DFT results

1. monoclinic HfO₂, C–vacancy defect pair (C_O–V_O), on the O site with 4 Hf neighbours at a mean 2.20 Å and the O site with 4 Hf neighbours at a mean 2.20 Å, net spin 1 μB at charge -1 and 0 μB at charge -2, in a metastable form at charge -1: HISS (remark: such barriers missed their lab check, and real ones can be far lower) height of the crossing point above the initial-state minimum in the configuration coordinate diagram, electron capture at q = -1 0.10 eV, non-radiative electron-capture barrier by Marcus theory, starting from charge state -1 0.08 eV